DFT results

* slab of Si(110) whose top-layer atoms are each capped with one H, etch step (*Si)(*SiH)2Si(OH) + H2O(g) → (*Si)(*SiH)Si(OH)2 + *SiH2 (H2O breaking the Si-Si chain bond), periodic slab with a lateral area of 1.25 nm²: rev-vdW-DF2//r2SCAN+rVV10 (remark: not checked against measurements) energy of adsorption before reaction (negative = favourable) -0.34 eV, E_rxn (product minus isolated reactants) 0.32 eV, reaction energy ΔE at the best site identified (product minus isolated reactants) 0.21 eV
* low-cristobalite SiO₂(101) with 4.9 single silanol groups per square nanometre, reaction O-InMe2* + H2O → O-InMe(OH)* + CH4 (co-reactant's ligand exchange; following O-H* + InMe3 → O-InMe2* + CH4; the grafted In is bonded to one O and one OH of the surface), 1.63 nm² slab cell: r2SCAN+rVV10 (remark: not checked against measurements) ΔE_ads before reaction (negative if bound) -0.81 eV, reaction energy from separated reactants to separated products -0.97 eV, E_rxn with the gaseous product still adsorbed, relative to the separated reactants -1.16 eV, energy cost of desorbing the gaseous product from the surface 0.19 eV